{"formula": "Ta2W3Si10", "sg": "Cccm", "xc": "DFT-r2SCAN", "heat of formation [eV atom⁻¹]": -0.32}
{"formula": "Sc3HfIr8Al4", "sg": "Pm-3m", "xc": "r2SCAN, at 300 K with vibrations", "mean atomic volume at T = 300 K (r²SCAN, lattice vibrations included) [Å³ per atom]": 15.21}
{"formula": "rhombohedral Al5SiP4", "sg": "#160", "xc": "DFT-r2SCAN", "heat of formation [eV atom⁻¹]": -0.50}
{"formula": "orthorhombic BiLiCs2O3", "sg": "#62", "xc": "DFT-r2SCAN", "maximum directional lattice thermal conductivity at 300 K from the Boltzmann transport equation with r2SCAN [W/(m·K)]": 1.09}
{"formula": "monoclinic Ca3Hf2Ge2Mo3O20", "sg": "#15", "xc": "r2SCAN with the gap of HSE06, with independent particles", "largest principal refractive index in the long-wavelength limit": 2.06, "Wemple–DiDomenico oscillator energy [eV]": 9.3}
{"formula": "SnGe", "sg": "P63mc", "xc": "DFT-HSE06", "volume [Å³ per atom]": 28.7}
{"formula": "triclinic TiCrO2N", "sg": "#2", "xc": "DFT-r2SCAN", "magnetic moment [μB/atom]": 0.00}
{"formula": "tetragonal gallium antimonate", "sg": "#109", "case": "temperature: 300, bands: hse06, carriers: electrons, doping: 19", "xc": "AMSET (r2SCAN's bands fitted to HSE06's, with spin-orbit coupling)", "μe (AMSET, 300 K) [cm²/(V s)]": 276, "AMSET-calculated n-type mobility at 300 K along the axis with the second-highest mobility [cm²/(V s)]": 258, "polar optical phonon (POP) fraction of intrinsic electron scattering at 300 K [%]": 94, "intrinsic electron–polar-phonon scattering rate at 300 K [per ps]": 22.3, "AMSET-calculated mobility at 300 K for an electron concentration of 10¹⁹ cm⁻³ [cm²/(V s)]": 170, "electron conductivity σn at 300 K (10¹⁹ electrons/cm³, AMSET) [S/cm]": 273}
{"formula": "monoclinic Nb6C5H", "sg": "#12", "xc": "DFT-r2SCAN", "heat of formation [eV atom⁻¹]": -0.65}
{"formula": "RaSiO3", "sg": "P63/mmc", "case": "temperature: 300, mass of: Si, mass: 58.7", "xc": "Boltzmann equation in r2SCAN, with Si's mass set to 58.7", "wave-like tunneling fraction of the lattice thermal conductivity at 300 K from the Boltzmann transport equation in r2SCAN with the mass of one element altered [%]": 1.53, "relative weight of four-phonon processes in the scattering of heat-conducting phonons at 300 K after changing the mass of one atomic species (r2SCAN Boltzmann transport) [%]": 10.9, "phonon MFP at 50% κL accumulation at 300 K from the r2SCAN BTE with the atomic mass of one element modified [nm]": 24.8, "lattice thermal conductivity along the a axis at 300 K from the Boltzmann transport equation in r2SCAN with the atomic mass of one element changed [W/(m·K)]": 4.49, "r2SCAN lattice thermal conductivity κ_lat in the b direction at 300 K from the Boltzmann transport equation with one element's mass altered [W/(m·K)]": 4.49, "κph ∥ c (300 K, phonon BTE, DFT-r2SCAN, modified mass for one element) [W/(m·K)]": 33.62}
{"formula": "monoclinic tantalum trifluoride", "sg": "#12", "xc": "r2SCAN+rVV10", "density [g/cm³]": 7.85, "cohesive energy (E_coh) [eV atom⁻¹]": 5.60}
{"formula": "rhombohedral ordered CsRb1.5K0.5TaO4", "sg": "#146", "xc": "DFT-r2SCAN", "density [g/cm³]": 4.58, "energy above the lowest-energy combination of other phases [meV atom⁻¹]": 32, "cohesive energy (E_coh) [eV atom⁻¹]": 5.09}
{"formula": "hexagonal Zr5Ge3", "sg": "#193", "xc": "DFT-r2SCAN", "shear modulus μ [GPa]": 80, "modulus of elasticity in tension [GPa]": 198}
{"formula": "CdAs2", "sg": "I4122", "xc": "an optimally tuned hybrid with spin-orbit coupling", "computed band gap [eV]": 0.90, "measured": "band gap 1.0 eV (approximate value, crystalline)"}
{"formula": "Zr2CN", "sg": "R-3m", "xc": "DFT-r2SCAN", "RMS Fermi velocity vF,rms [10⁵ m/s]": 8.97, "ωp (E ∥ a) [eV]": 6.52, "ωp (E ∥ b) [eV]": 6.52, "c-axis plasma energy ħω_p [eV]": 6.36}
{"formula": "rhombohedral magnesium polonide", "sg": "#166", "case": "temperature: 900, bands: hse06, carriers: electrons, doping: 19", "xc": "strained cells' stresses (r2SCAN+rVV10)", "longitudinal modulus used as AMSET input [GPa]": 75}
{"formula": "Tl2Pd3PtTe6", "sg": "P-3m1", "xc": "r2SCAN+rVV10", "density [g/cm³]": 8.88, "energy above the lowest-energy combination of other phases [meV atom⁻¹]": -7, "cohesive energy (E_coh) [eV atom⁻¹]": 3.69, "total density of states (TDOS) at EF [per eV per atom]": 0.087}
{"formula": "triclinic Mo2Nb2O11", "sg": "#2", "xc": "r2SCAN+U", "density [g/cm³]": 4.34, "energy above the lowest-energy combination of other phases [meV atom⁻¹]": 11}
{"formula": "(203)-oriented tetragonal RuTh3AsO5 surface", "sg": "#129", "xc": "DFT-r2SCAN", "work function Φ [eV]": 2.67}
{"formula": "cubic Zn3Ta", "sg": "#221", "xc": "DFT-r2SCAN", "heat of formation [eV atom⁻¹]": -0.11}
{"formula": "tetragonal MgLa2", "sg": "#139", "xc": "DFT-r2SCAN", "heat of formation [eV atom⁻¹]": -0.09}
{"formula": "cubic Sn4ZnCu3Lu4", "sg": "#215", "xc": "DFT-r2SCAN", "shear modulus μ [GPa]": 55, "modulus of elasticity in tension [GPa]": 137}
{"formula": "tetragonal InIr5Lu2B2", "sg": "#127", "xc": "r2SCAN, with independent particles", "film extinction coefficient at 193 nm": 2.11, "n_film(193 nm)": 2.38, "thickness for OD 3 at 193 nm [nm]": 49}
{"formula": "monoclinic TiPd2O6", "sg": "#11", "case": "temperature: 300", "xc": "DFT-r2SCAN", "maximum directional lattice thermal conductivity at 300 K from the Boltzmann transport equation with r2SCAN [W/(m·K)]": 45.31, "mean κ_lat at 300 K with no phonon–isotope scattering (r2SCAN phonon BTE) [W/(m·K)]": 23.11, "fractional four-phonon contribution to the inverse lifetime of heat-carrying phonons at 300 K from Boltzmann transport theory at the r2SCAN level [%]": 7.4, "κ-weighted median phonon MFP (r2SCAN, BTE, 300 K) [nm]": 73.6, "aa component of the lattice thermal conductivity tensor at 300 K (BTE with r2SCAN force constants) [W/(m·K)]": 15.54, "lattice thermal conductivity along the b axis at 300 K (BTE, r2SCAN) [W/(m·K)]": 45.31}